DFT (r2SCAN) predicts that Sr2CrRuO6 [Fm-3m] has a largest atomic moment of 2.14 μB, a magnetisation of 0.00 T and a lead of parallel spins over the best other order of -809.3 meV per magnetic atom. DFT (r2SCAN) predicts that Mn4MoC2 [P2_1, #4] has a largest atomic moment of 2.98 μB, a magnetisation of 0.00 T, a size of the spin polarisation at Fermi level of 0.00 % and a lead of parallel spins over the best other order of -51 meV per magnetic atom. r2SCAN+U+rVV10 predicts that VOF2 [Pmma, #51] has a largest atomic moment of 0.87 μB, a magnetisation of 0.00 T and a lead of parallel spins over the best other order of -17 meV per magnetic atom. DFT (r2SCAN) gives Be4MoTi [P6_3/mmc, #194] (remark: the magnetic order is undecided) a largest atomic moment of 0.41 μB, a magnetisation of 0.00 T, a size of the spin polarisation at Fermi level of 0.00 % and a lead of parallel spins over the best other order of -2 meV per magnetic atom. r2SCAN+U gives NiHgO2 [P6_3/mmc, #194] a largest atomic moment of 1.69 μB, a magnetisation of 0.00 T and a lead of parallel spins over the best other order of -17.2 meV per magnetic atom. r2SCAN+U gives MnSrGeO5 [P-3m1, #164] a largest atomic moment of 2.49 μB, a magnetisation of 0.00 T and a lead of parallel spins over the best other order of -82 meV per magnetic atom. DFT (r2SCAN) gives V2Ti4Sc2Sr7Sb2O17 [I4/mmm, #139] a largest atomic moment of 1.83 μB, a magnetisation of 0.00 T, a size of the spin polarisation at Fermi level of 0.00 % and a lead of parallel spins over the best other order of -178 meV per magnetic atom. DFT (r2SCAN) gives La2AlO4 [I4/mmm] (remark: the magnetic order is undecided) a largest atomic moment of 0.04 μB, a magnetisation of 0.03 T and a size of the spin polarisation at Fermi level of 25 %.